{"formula": "K2ZnCoH6", "sg": "P-3m1, #164", "xc": "MACE-MPA-0 (machine-learned potential)", "G_H [GPa]": 18.41, "aggregate Young's modulus Y (VRH) [GPa]": 45.24, "elastic constant C11 [GPa]": 40.79, "elastic constant C12 [GPa]": 11.42, "elastic constant C13 [GPa]": 0.04, "elastic constant C33 [GPa]": 189.3}